{"compound": "monoclinic HfO2", "system": "Sr_Hf–Ta_Hf pair, in its lowest form at each charge", "method": "r2SCAN", "remark": "the supercell may bias an open shell's anisotropy; not checked against measurements", "slope of the formation energy with tensile biaxial strain in the (001) plane (charge -2, Fermi level at the valence band top) [meV/%]": -277, "slope of the formation energy with tensile strain under uniaxial stress along [100] (charge -2, Fermi level at the valence band top) [meV/%]": -156}